Simulation summary

t-phase Hf0.5Zr0.5O2 (space group P42/nmc) with 18.8 cation% Ce, relaxed lattice parameters and positions (zero stress), one Hf13Zr13Ce6O64 SQS, no configurational averaging by DFT (PBEsol) (remark: the same calculation in r2SCAN+rVV10 missed its lab check; the tetragonal cell is distorted, and is tetragonal only on average) → ΔE relative to the polar Pca2_1 phase 2.8 meV per formula unit
monoclinic (P21/c) HfO2 with Y on 3.12% of the cation sites and F on 1.56% of the anion sites, stress-free, one quasi-random Hf31YO63F cell by DFT (r2SCAN) (remark: not checked against measurements) → ΔE relative to the polar Pca2_1 phase -58.0 meV per formula unit
ZrO2:B (6.25 cat%) in the monoclinic P21/c phase with compensating V_O on 1.56% of sites, relaxed lattice parameters and positions (zero stress), one Zr30B2O63 SQS, no configurational averaging by r2SCAN+rVV10 (remark: not checked against measurements) → ΔE relative to the polar Pca2_1 phase -44.9 meV per formula unit
monoclinic (P21/c) ZrO2 with Nd on 12.5% of the cation sites and compensating vacancies on 3.12% of the O sites, stress-free, one quasi-random Zr28Nd4O62 cell by DFT (r2SCAN) (remark: not checked against measurements; the polar phase is strongly distorted) → ΔE relative to the polar Pca2_1 phase -12.3 meV per formula unit